Simulation summary

Formula; System; Method; Remark; Segregation energy ΔE_seg (zero for Y at the film centre, negative = more stable) [eV per Y]
unsupported (001) nanosheet comprising 6 cationic layers of orthorhombic Pca21-Hf0.5Zr0.5O2; polar axis c, Hf and Zr in alternate planes, 1×2 cell, with 2 × (OH⁻ added on the positive face and H⁺ added on the negative face), doped with 1 Y for Hf and 1 interstitial H per 53 Å² cell, dopants in the outermost cation layer at the polarization's negative face; LDA on r2SCAN+rVV10 geometries; the same calculation in r2SCAN+rVV10 missed its lab check; -1.495
unsupported (100) nanosheet comprising 6 cationic layers of orthorhombic Pca21-ZrO2; polar axis along c, 1×2 cell, no passivation, 1 Zr replaced by Y with 1 interstitial H per 51 Å² cell, dopants in the second cation layer from the surface; r2SCAN+rVV10; "this method missed its lab check; the doped film is only metastable; includes a move of the H to the surface; the doped film is only metastable with the dopants in the middle"; -1.044
unsupported 6-cation-layer HfO2 (-111) slab cleaved from the monoclinic P21/c phase; 2×1 cell, bare, 2 Y_Hf + 1 V_O per 87 Å² cell, dopants in the second cation layer; PBEsol on r2SCAN+rVV10 geometries; "the same calculation in r2SCAN+rVV10 missed its lab check; includes a move of the O vacancy to the surface"; -0.251